H8P2ClF (F-43m) by DSH -> computed energy band gap 7.9 eV
Sn7Ge4Si (P3m1, No. 156) by DFT (r2SCAN) -> DOS near EF (about ±0.4 eV) 0.094 states/eV per atom
Ti4CuAl (P4/mmm, No. 123) by AM05 -> DOS near EF (about ±0.2 eV) 0.900 states/eV per atom
RaPtCl6 (R-3m, No. 166), (0001) biaxial strain, ε = +1.5% by DFT (PBEsol) -> optical transition energy (median) 5.690 eV, strain energy per atom 0.767 meV per atom, ⟨σ∥⟩ (tension positive) 0.417 GPa
Co3CuAl3 (R3m) by DFT (LDA) (remark: doubtful: it includes the strain energy of another functional's geometry) -> ΔHf -0.1 eV per atom
MgAgPt3Si (R3m) by DFT (PBEsol) -> V/N 16 Å³ per atom
K4Au2PBi (Amm2, No. 38), +2% [100] uniaxial strain by DD-r²SCANH -> computed energy band gap 1.8 eV
TiMo2S2Se4 (P3m1, No. 156), pressure: 0.5 GPa by rVV10 -> shear modulus (VRH average) 30.71 GPa, Young's modulus E in the Hill approximation 76.44 GPa, elastic modulus C11 138.3 GPa, elastic modulus C12 19.47 GPa, elastic modulus C13 28.47 GPa, elastic modulus C33 55.16 GPa
Be2Cd3SSe4 (Imm2, No. 44) by DFT (PBEsol) -> CBM effective mass 0.14 m0
Ti3S3SeTe2 (Cm, No. 8) by HSE06+D3(BJ) -> computed energy band gap 0.7 eV
Pb2ZnMoO6 (I4/m, No. 87) by DFT (PBEsol) -> computed minimum direct band gap 2.113 eV
Nb15Co (Cmmm, No. 65), -1.6% [010] uniaxial strain by hybrid DFT (HSE06) -> computed energy band gap 0.0 eV